Computed values

| formula | space group | theory | DOS within ~0.2 eV of EF [states/eV per atom] |
|---|---|---|---|
| theta-Ni2Si | P6_3/mmc | LDA | 0.552 |